{"formula": "Tl at the Σ7 (321)[-111] symmetric tilt grain boundary in fcc Au", "case": "substituting for Au 3.7 Å from the boundary plane, one solute atom per 0.95 nm²", "xc": "DFT (r2SCAN)", "remark": "this method missed its lab check", "E_seg vs. substitutional solute in bulk Au (E_seg < 0: segregation favored) [eV]": -0.15}